| compound | symmetry | theory | remark | total-energy difference E − E(ordered R-3m) [meV/atom] |
|---|---|---|---|---|
| MgAl | #123 | PBE+D4 | doubtful: it includes the strain energy of another functional's geometry | -29.73 |